compound	case	functional	remark	E_seg relative to a substitutional site in bulk CoSi2 (negative if bound) [eV]
C1 (CaF2-type) CoSi2 with Ag substituted on Si sites at the Σ11 (113)[1-10] symmetric tilt grain boundary	X_Si substitutional at the GB, distance to GB plane 1.4 Å, one X atom per 0.94 nm²	r2SCAN meta-GGA	not checked against measurements	-1.42